When an O atom (bonded to 1 In, 1 Ga and 1 Zn; 3.24 Å from the defect) at an O vacancy (charge 0; the missing O was bonded to 3 In and 1 Ga; nearest metals In at 1.9 Å, In at 2.0 Å, In at 2.5 Å, Ga at 2.5 Å and Ga at 2.9 Å) in non-crystalline InGaZnO4 is calculated with r²SCAN (remark: such values missed their lab check; a learned potential made the glass), the C_Q(¹⁷O) is -4.67 MHz and the EFG asymmetry parameter η is 0.51.